Relaxed structures from a DFT study of Hf on Zr's site next to Y on Zr's site in ZrO2 (P21/c)

They can include metastable forms, forms that only their symmetry keeps from distorting, and reference structures, such as a clean host or a free molecule. Many lattices were held, and may come from another functional. Learned potentials proposed many of the starting structures, and made any amorphous part.

A supercell with the defect (1 Hf, 96 O, 1 Y and 46 Zr atoms, charge -1), relaxed in r2SCAN:
144
Lattice="-4.2917 -10.4497 -5.2508 4.2917 -10.4497 5.2508 -11.1685 5.2249 5.2802" pbc="T T T"
Zr -3.396 -10.226 -3.729
O -4.969 -9.104 -2.735
O -4.486 -11.784 -2.505
O -4.491 -6.566 -2.492
O -2.641 -14.755 -1.789
O -7.778 -9.563 -1.813
O -2.636 -9.553 -1.826
O -2.622 -4.327 -1.829
Zr -6.061 -10.668 -1.512
Zr -6.06 -5.444 -1.508
Zr -3.832 -13.271 -1.092
Zr -8.977 -8.064 -1.086
Zr -3.823 -8.054 -1.094
O -2.102 -17.395 -0.793
O -7.23 -12.188 -0.797
O -2.111 -12.16 -0.789
O -7.256 -6.951 -0.791
O -12.408 -6.933 -0.775
O -2.116 -6.933 -0.794
O -0.254 -19.632 -0.107
O -5.392 -14.406 -0.103
O -0.239 -14.395 -0.119
O -10.565 -9.162 -0.099
O -5.397 -9.178 -0.109
O -0.315 -9.181 -0.137
O -10.536 -3.954 -0.094
O -5.386 -3.952 -0.115
O -0.244 -3.944 -0.127
O -4.916 -11.712 0.135
O -10.063 -6.495 0.141
O -4.926 -6.494 0.135
O -3.063 -13.941 0.826
O -8.208 -8.738 0.81
O -3.067 -8.718 0.815
O -13.36 -3.506 0.827
O -8.201 -3.504 0.816
O -3.051 -3.503 0.804
Zr -1.337 -18.069 1.111
Zr -6.49 -12.843 1.122
Zr -1.339 -12.845 1.108
Zr -11.645 -7.613 1.128
Zr -6.495 -7.624 1.117
Zr -1.331 -7.621 1.102
Zr -11.642 -2.387 1.127
Zr -6.483 -2.393 1.112
Zr -1.334 -2.388 1.099
Zr -4.249 -15.457 1.532
Zr 0.898 -15.456 1.52
Zr -9.416 -10.242 1.536
Zr -4.25 -10.227 1.535
Zr 0.891 -10.239 1.517
Zr -9.398 -5.003 1.544
Zr -4.246 -5.004 1.533
Zr 0.908 -4.998 1.537
Zr -4.251 0.216 1.528
O -2.532 -16.563 1.833
O -7.678 -11.336 1.84
O -2.53 -11.333 1.829
O -7.686 -6.126 1.837
O -2.534 -6.12 1.833
O -7.667 -0.869 1.806
O -2.533 -0.891 1.831
O -12.845 -6.109 1.851
O -5.811 -14.331 2.523
O -0.673 -14.339 2.508
O -10.972 -9.094 2.533
O -5.818 -9.105 2.522
O -0.667 -9.113 2.514
O -10.973 -3.882 2.526
O -5.818 -3.885 2.509
O -0.683 -3.872 2.517
O -5.814 1.343 2.517
O -5.342 -1.351 2.731
O -5.338 -17.018 2.76
O -10.454 -11.755 2.827
O -5.345 -11.79 2.762
O -0.207 -11.805 2.751
O -10.503 -6.56 2.769
O -5.346 -6.567 2.764
O -0.199 -6.569 2.751
O -10.516 -1.335 2.755
O -8.583 -14.757 3.445
O -3.486 -14.79 3.446
O -3.484 -9.561 3.443
O 1.691 -9.552 3.426
O -8.619 -9.536 3.44
O -8.626 -4.335 3.435
O -3.477 -4.333 3.432
O -8.631 0.911 3.434
Zr -6.923 -10.667 3.747
Zr -1.767 -10.671 3.737
Zr -6.911 -5.452 3.749
Zr -1.765 -5.443 3.736
Zr -6.918 -0.232 3.744
Zr -6.908 -15.894 3.754
Zr -12.082 -10.663 3.752
Zr -12.084 -5.442 3.757
Zr -12.074 -0.217 3.757
Zr 0.481 -13.278 4.15
Zr 0.484 -8.064 4.147
Zr -9.833 -13.286 4.176
Zr -4.679 -13.28 4.163
Zr -9.832 -8.056 4.168
Zr -4.681 -8.057 4.168
Zr -9.84 -2.837 4.165
Zr -4.678 -2.827 4.16
Zr -9.831 2.389 4.172
O -2.957 -12.18 4.45
O -8.154 -1.694 4.384
O -8.11 -12.163 4.482
O 2.19 -12.159 4.451
O -8.118 -6.938 4.482
O -2.963 -6.942 4.465
O -1.098 -9.18 5.137
O -6.183 -4.018 5.126
O -6.249 -9.189 5.153
O -5.703 -1.225 5.326
O -10.94 -11.725 5.419
O -5.769 -11.725 5.39
O -0.621 -11.717 5.369
O -10.932 -6.498 5.396
O -5.773 -6.528 5.405
O -0.622 -6.496 5.38
O -10.944 -1.263 5.395
O -10.941 3.971 5.388
O -9.175 -3.547 6.026
O -9.068 -8.738 6.072
O -3.909 -8.728 6.064
O 1.234 -8.729 6.059
O -3.907 -3.5 6.076
O -9.086 1.752 6.085
Zr -7.353 -7.62 6.388
Zr -2.189 -7.622 6.366
Y -7.346 -2.431 6.385
Zr -5.106 -10.23 6.791
Zr -5.093 -5.018 6.803
O -8.561 -11.351 7.107
O -8.541 -6.119 7.122
O -3.382 -6.128 7.1
O -8.573 -0.798 7.144
O -6.689 -9.116 7.778
O -6.632 -3.972 7.862
O -6.21 -6.586 8.029
Hf -7.763 -5.44 9.003
